First-principles data

As measured, ZnS (F-43m) has a band gap of 3.67 eV (zinc-blende, 298 K, direct, optical absorption). At the RPBE level, zinc-blende ZnS shows a calculated largest energy gap near the Fermi level of 2.380 eV and a calculated HOMO-LUMO gap of 2.380 eV.